First-principles data

HSE06 gives the (1 1 0) tetragonal ThNiSi surface (I41md, No. 109) (4.3 Å film) a calculated smallest valence-to-conduction band gap at the same k-point of 0.208 eV.
HISS gives the (1 1 0) cubic Cs2KIrF6 surface (Fm-3m, No. 225) (9.6 Å film) a calculated smallest valence-to-conduction band gap at the same k-point of 4.395 eV.
HSE06 gives the (0 1 0) monoclinic Cu2HfS3 surface (P21/m, No. 11) (3.6 Å film) a calculated smallest valence-to-conduction band gap at the same k-point of 2.248 eV.
GGA-PBEsol predicts that the (1 1 0) chalcopyrite CuGaTe2 surface (6.4 Å film) has a calculated smallest valence-to-conduction band gap at the same k-point of 0.537 eV. Experimentally, bulk CuGaTe2 (chalcopyrite, I-42d) has a band gap of 1.23 eV.